DFT-r2SCAN predicts that Ni2InBi (space group P4mm) (at 16 GPa) has a V/N of 15.7 Å3/atom.